First-principles data

Q: What does r2SCAN give for La2PtZn3Ga4 (space group P-4m2)?
A: The EFG Vzz (La) is -3.06 ×10²¹ V/m², the quadrupole asymmetry parameter for lanthanum is 0.97, the absolute value of eQV_zz/h at the lanthanum nucleus is 15.3 MHz and the maximum lanthanum nuclear quadrupole resonance (NQR) frequency is 2.94 MHz.

Task: estimate the r2SCAN result for Mg3Rh3Zn (space group Cmmm).
Answer: EFG Vzz (Zn) 3.97 ×10²¹ V/m², quadrupole asymmetry parameter for zinc 0.68, absolute value of eQV_zz/h at the zinc nucleus 11.7 MHz and maximum zinc nuclear quadrupole resonance (NQR) frequency 3.27 MHz

Task: estimate the r2SCAN result for BaSrRu2O8 (space group R-3).
Answer: EFG Vzz (Ba) -12.6 ×10²¹ V/m², quadrupole asymmetry parameter for barium 0.00, absolute value of eQV_zz/h at the barium nucleus 72.0 MHz, maximum barium nuclear quadrupole resonance (NQR) frequency 36.0 MHz, EFG Vzz (Sr) 0.30 ×10²¹ V/m² and quadrupole asymmetry parameter for strontium 0.00

Task: estimate the r2SCAN result for TlZnBe3F9 (space group P-6c2).
Answer: EFG Vzz (Tl) 7.14 ×10²¹ V/m², quadrupole asymmetry parameter for thallium 0.00, EFG Vzz (Zn) -0.22 ×10²¹ V/m², quadrupole asymmetry parameter for zinc 0.00, absolute value of eQV_zz/h at the zinc nucleus 0.639 MHz and maximum zinc nuclear quadrupole resonance (NQR) frequency 0.192 MHz

Q: What does r2SCAN give for SrY2Al9 (space group R-3m)?
A: The EFG Vzz (Sr) is 0.39 ×10²¹ V/m², the quadrupole asymmetry parameter for strontium is 0.00, the absolute value of eQV_zz/h at the strontium nucleus is 2.86 MHz, the maximum strontium nuclear quadrupole resonance (NQR) frequency is 0.477 MHz, the EFG Vzz (Y) is 2.44 ×10²¹ V/m² and the quadrupole asymmetry parameter for yttrium is 0.00.

Task: estimate the r2SCAN result for CaCu3Zn2 (space group P6/mmm).
Answer: EFG Vzz (Ca) 1.87 ×10²¹ V/m², quadrupole asymmetry parameter for calcium 0.00, absolute value of eQV_zz/h at the calcium nucleus 1.85 MHz, maximum calcium nuclear quadrupole resonance (NQR) frequency 0.395 MHz, EFG Vzz (Cu) 3.87 ×10²¹ V/m² and quadrupole asymmetry parameter for copper 0.47

Task: estimate the r2SCAN result for ordered K0.4Na0.6H (space group C2/m).
Answer: EFG Vzz (K) -0.69 ×10²¹ V/m², quadrupole asymmetry parameter for potassium 0.24, absolute value of eQV_zz/h at the potassium nucleus 1.01 MHz and maximum potassium nuclear quadrupole resonance (NQR) frequency 0.511 MHz

Task: estimate the r2SCAN result for Y2ScRhPd2Sn3 (space group Amm2).
Answer: EFG Vzz (Rh) 9.95 ×10²¹ V/m², quadrupole asymmetry parameter for rhodium 0.10, EFG Vzz (Pd) 13.8 ×10²¹ V/m², quadrupole asymmetry parameter for palladium 0.14, absolute value of eQV_zz/h at the palladium nucleus 220 MHz and maximum palladium nuclear quadrupole resonance (NQR) frequency 65.6 MHz

Q: What does r²SCAN+rVV10 give for C8H12HgN2S2 (space group C2/c)?
A: The EFG Vzz (N) is -7.12 ×10²¹ V/m², the quadrupole asymmetry parameter for nitrogen is 0.28, the absolute value of eQV_zz/h at the nitrogen nucleus is 3.52 MHz, the maximum nitrogen nuclear quadrupole resonance (NQR) frequency is 2.88 MHz, the EFG Vzz (S) is -20.7 ×10²¹ V/m² and the quadrupole asymmetry parameter for sulfur is 0.68.

Task: estimate the r²SCAN+rVV10 result for FrRbTe (space group Pnma).
Answer: EFG Vzz (Fr) 9.40 ×10²¹ V/m², quadrupole asymmetry parameter for francium 0.45, EFG Vzz (Rb) 1.52 ×10²¹ V/m², quadrupole asymmetry parameter for rubidium 0.95, absolute value of eQV_zz/h at the rubidium nucleus 4.90 MHz and maximum rubidium nuclear quadrupole resonance (NQR) frequency 2.79 MHz

Q: What does r²SCAN+U give for BaCo2(AsO4)2 (space group R-3)?
A: The EFG Vzz (Ba) is 10.1 ×10²¹ V/m², the quadrupole asymmetry parameter for barium is 0.00, the absolute value of eQV_zz/h at the barium nucleus is 57.4 MHz, the maximum barium nuclear quadrupole resonance (NQR) frequency is 28.7 MHz, the EFG Vzz (Co) is 10.5 ×10²¹ V/m² and the quadrupole asymmetry parameter for cobalt is 0.00.

Q: What does r2SCAN give for FeRuP (space group P4/nmm)?
A: The EFG Vzz (Fe) is 2.73 ×10²¹ V/m², the quadrupole asymmetry parameter for iron is 0.00, the EFG Vzz (Ru) is -1.57 ×10²¹ V/m², the quadrupole asymmetry parameter for ruthenium is 0.00, the absolute value of eQV_zz/h at the ruthenium nucleus is 17.5 MHz and the maximum ruthenium nuclear quadrupole resonance (NQR) frequency is 5.24 MHz.

Q: What does r²SCAN+rVV10 give for ordered Hg0.5Cd0.5I2 (space group P-4m2)?
A: The EFG Vzz (Cd) is -1.23 ×10²¹ V/m² and the quadrupole asymmetry parameter for cadmium is 0.00.

Q: What does r2SCAN give for RbEu2F7 (space group Cmmm)?
A: The EFG Vzz (Rb) is -3.89 ×10²¹ V/m², the quadrupole asymmetry parameter for rubidium is 0.88, the absolute value of eQV_zz/h at the rubidium nucleus is 12.6 MHz and the maximum rubidium nuclear quadrupole resonance (NQR) frequency is 7.04 MHz.

Q: What does r2SCAN give for CaRh2Al10 (space group Cmcm)?
A: The EFG Vzz (Ca) is -0.48 ×10²¹ V/m², the quadrupole asymmetry parameter for calcium is 0.80, the absolute value of eQV_zz/h at the calcium nucleus is 0.474 MHz, the maximum calcium nuclear quadrupole resonance (NQR) frequency is 0.095 MHz, the EFG Vzz (Rh) is 1.92 ×10²¹ V/m² and the quadrupole asymmetry parameter for rhodium is 0.94.

Task: estimate the r2SCAN result for LiYCl4 (space group I4_1/a).
Answer: EFG Vzz (Cl) -6.55 ×10²¹ V/m², quadrupole asymmetry parameter for chlorine 0.58, absolute value of eQV_zz/h at the chlorine nucleus 12.9 MHz and maximum chlorine nuclear quadrupole resonance (NQR) frequency 6.82 MHz